With the Bethe-Salpeter equation (on r2SCAN's bands), we obtain for CuGaI4 (space group I-4) a BSE binding energy of the lowest singlet exciton of 0.429 eV and an E(S1) − E(T1) of 88.9 meV.